DFT results

Cd3Zn3Se5Te [P3m1], +0.8% biaxial strain in the (0001) plane by PBEsol → theoretical minimum direct energy gap 0.386 eV
LaAlS3 [#167], uniaxial strain ε = -1.5% along [1-100] by mBEEF (remark: doubtful: the cells may differ in a second way, such as a distortion that only some of them made, so their differences needn't come from the stated change) → theoretical minimum direct energy gap 1.880 eV
PbGe2Si5 [#25], P = 6 GPa by HSE06 → theoretical minimum direct energy gap 0.588 eV
CsRbNa4As2 [#25] by WC (remark: doubtful: the gap is so narrow that the bands may be crossed or inverted) → theoretical minimum direct energy gap 0.155 eV
PbMg2Cl6 [P-31m], +2.25% shear strain between [1-100] and [11-20] by HSE12s → theoretical minimum direct energy gap 5.282 eV, median optical transition energy 10.39 eV
Ti2Au2AlGa [#115] by HSEsol+SOC → theoretical minimum direct energy gap 1.024 eV, orientationally averaged effective hole mass (harmonic average) 1.003 m_e, shear modulus (VRH average) 64.32 GPa, isotropic Young's modulus in the Voigt–Reuss–Hill (VRH) scheme 168.1 GPa, single-crystal elastic constant C11 244.0 GPa, single-crystal elastic constant C12 74.63 GPa
hexagonal Mg3BN3 by r2SCANh → theoretical minimum direct energy gap 2.423 eV
scheelite SrWO4, ε_biax = -3.6% in the (110) plane by GLLB-SC → theoretical minimum direct energy gap 6.851 eV